Simulation summary

At the DFT (r2SCAN) level, NiAsF (P2_1, #4) shows a modulus of rigidity (G) of 40.7 GPa, an E-modulus of 107 GPa, a Poisson's ratio σ of 0.32, a mass density of 5.88 g/cm³, a B of 96.2 GPa and a universal elastic anisotropy (A_U) of 0.66.